First-principles data

We ran GGA-PBEsol on the band of the antisymmetric deformation of CH3 bonded to Si (2 modes per cell) at the reacting site after the step SiH3CH3(g) → SiH3* + CH3* (at the two atoms of one dimer (bare Si and bare Si)) on otherwise H-terminated Si(001)-2×1 (cell area 2.4 nm²) (remark: not checked against measurements; the product may have lower forms) and found that its absolute IR intensity A per cell (E-field perpendicular to the surface) is 0.5 km/mol.